Simulation summary

r²SCAN+rVV10 gives IrLa6Sb2 [#189] a states at the Fermi level per eV per atom of its element (La 5d) of 0.95, a states at the Fermi level per eV per atom of its element (La 4f) of 0.089, a states at the Fermi level per eV per atom of its element (Ir 5d) of 0.23, a states at the Fermi level per eV per atom of its element (Sb 5s) of 0.014 and a states at the Fermi level per eV per atom of its element (Sb 5p) of 0.12.
r²SCAN gives MgAg5Ga6 [C2/m] an absorption of a small sphere in water (400 to 700 nm) of 7.0 μm²/μm³ and an absorption of a small sphere in water (700 to 1350 nm) of 2.2 μm²/μm³.
r²SCAN+rVV10 predicts that C12H22N4O2 [Fdd2] has a mean Bader charge (C) of 0.49 e, a mean Bader charge (H) of 0.07 e, a mean Bader charge (O) of -1.26 e and a mean Bader charge (N) of -1.21 e.
r²SCAN gives PrMg2 [Fd-3m] a mean Bader charge (Pr) of 0.78 e and a mean Bader charge (Mg) of -0.39 e.
r²SCAN predicts that CaP7 [P21/c] has a hole mass (at 5° from c) of 2.7 m_e and a hole mass (across that direction) of 0.96 m_e.
r²SCAN+rVV10 predicts that Bi2Rb4Zn [#166] has an electrons per atom (filled shells, Rb 4p) of 6.0, a band centre from the valence band top (filled shells, Rb 4p) of -12.03 eV, an electrons per atom (filled shells, Zn 3d) of 10, a band centre from the valence band top (filled shells, Zn 3d) of -6.84 eV, an electrons per atom (filled shells, Bi 6s) of 1.8 and a band centre from the valence band top (filled shells, Bi 6s) of -9.61 eV.
r²SCAN+rVV10 predicts that Sb-121 Mossbauer data on Fr4HgSb2 [#166] has an isomer shift against InSb (Sb) of 0.22 mm/s, a quadrupole coupling (Sb) of -9.91 mm/s, a field gradient Vzz (Sb) of 22.6 ×10²¹ V/m² and a field gradient's asymmetry (Sb) of 0.00.
r²SCAN+rVV10 predicts that In2GeTe6 [C2/c] has a hole mass (at 25° from [101]) of 0.65 m_e, a hole mass (along b) of 1.6 m_e and a hole mass (at 11° from [10−1]) of 2.3 m_e.
r²SCAN gives S6Ta3Ti [#182] a bulk over shear modulus of 1.36, a longitudinal sound speed of 5.30 km/s, a transverse sound speed of 3.23 km/s, a mean sound speed of 3.57 km/s, a Debye temperature of 405 K and a minimum lattice thermal conductivity of 0.95 W/(m K).
r²SCAN gives Al2Ga4Sn [#2] a states at the Fermi level per eV per atom of its element (Ga 4s) of 0.089, a states at the Fermi level per eV per atom of its element (Ga 4p) of 0.26, a states at the Fermi level per eV per atom of its element (Al 3p) of 0.21, a states at the Fermi level per eV per atom of its element (Sn 5s) of 0.091 and a states at the Fermi level per eV per atom of its element (Sn 5p) of 0.38.
r²SCAN predicts that AgGeIO6 [#163] has a formation energy of -0.7 eV/atom.
r²SCAN gives NiS14Si2Y6 [#143] a volume of 21 Å³/atom.
r²SCAN predicts that Ca5SeS4 [C2/m] has a bulk modulus of 59 GPa.
r²SCAN+rVV10 gives Te2W [#12] a shear modulus of 23.0 GPa, a Young's modulus of 58.4 GPa, a Poisson ratio of 0.27, a density of 9.21 g/cm³, a hydrostatic bulk modulus of 30.1 GPa and a universal anisotropy index of 8.1. Experiment gives Te2W (Pmn21) a Young's modulus of 149.1 GPa (monolayer) and a density of 9.43 g/cm³.
r²SCAN gives Cr2NiRh [P4/mmm] a volume of 13 Å³/atom.
r²SCAN with spin–orbit coupling predicts that In2SZr6 [#225] has a valence spin splitting of 0.00 meV, a valence spin splitting coefficient α of 0.00 eV Å, a conduction spin splitting of 0.00 meV and a conduction spin splitting coefficient α of 0.00 eV Å.
r²SCAN+rVV10 predicts that HfMn2Te4 [#12] has a sizes of spin moments (with spin-orbit coupling, Mn) of 4.29 μB.
r²SCAN predicts that Ti3Nb2Mo [P21/m] has a wavelength (dip in reflectance) of 390 nm and a reflectance (dip in reflectance) of 51 %.
r²SCAN+U shifted to the HSE06 gap gives Fe2O8P2Zn [#15] an onset of direct absorption at 1 per μm of 3.96 eV, a computed onset above band gap of 0.69 eV, an onset of direct absorption at 10 per μm of 6.06 eV, a direct absorption at 589 nm of 0.00 per μm and an efficiency of an ideal solar cell 0.5 μm thick by direct absorption of 0.2 %.
r²SCAN+rVV10 predicts that IrLa4Te3 [#13] has a net spin moment (with spin-orbit coupling) of 0.82 μB per formula unit.
r²SCAN gives Bi2Cs2Ga2O7 [#164] a r2SCAN gap without the coupling of 3.82 eV.
r²SCAN predicts that In2Mg3Sc4 [#164] has a resistivity times mean free path along worst axis of 32.6 ×10⁻¹⁶ Ω m².
r²SCAN gives Ca5YS6 [C2/m] a plasma frequency of 2.91 eV, a rms Fermi velocity of 6.08 ×10⁵ m/s, a resistivity times mean free path of 36.0 ×10⁻¹⁶ Ω m², a lowest plasma frequency of 2.80 eV, a highest plasma frequency of 3.07 eV and a resistivity times mean free path along best axis of 32.6 ×10⁻¹⁶ Ω m².
r²SCAN+rVV10 predicts that Ba6NSSn2 [#225] has a reflectance (450 nm) of 41 %, a reflectance (550 nm) of 36 %, a reflectance (633 nm) of 33 % and a reflectance (650 nm) of 33 %.
r²SCAN+rVV10 predicts that La2PPt [#166] has an interband ε2 (0.5 eV) of 21, an interband ε2 (0.75 eV) of 10, an interband ε2 (1 eV) of 6.5, an interband ε2 (1.25 eV) of 5.7, an interband ε2 (1.5 eV) of 2.3 and an interband ε2 (2 eV) of 7.7.
r²SCAN predicts that GaTa2Zr [#63] has an electrons per atom (filled shells, Zr 4d) of 3.0, a band centre from the Fermi level (filled shells, Zr 4d) of -1.49 eV, an electrons per atom (filled shells, Ta 5d) of 4.0, a band centre from the Fermi level (filled shells, Ta 5d) of -1.88 eV, an electrons per atom (filled shells, Ga 4s) of 1.1 and a band centre from the Fermi level (filled shells, Ga 4s) of -6.61 eV.
r²SCAN predicts that LaPPd [#109] has an absorption of a small sphere in water (400 to 700 nm) of 13 μm²/μm³ and an absorption of a small sphere in water (700 to 1350 nm) of 4.0 μm²/μm³.
r²SCAN gives YScMg [Cmcm] an elastic constant (C44) of 4.9 GPa, an elastic constant (C55) of 40.2 GPa and an elastic constant (C66) of 40.7 GPa.
r²SCAN predicts that AsOUY [#129] has a states at Fermi level with spin-orbit coupling of 0.57 per eV per atom.
r²SCAN+rVV10 predicts that Cs2Np2RhSe6 [#2] has a states at the Fermi level of 0.23 per eV per atom.
r²SCAN gives Hf2VGa2 [P4/mbm] a sizes of spin moments (with spin-orbit coupling, V) of 2.17 μB.
r²SCAN predicts that Cr3SiW2 [#166] has a mean Bader charge (W) of 0.09 e, a mean Bader charge (Cr) of 0.21 e and a mean Bader charge (Si) of -0.81 e.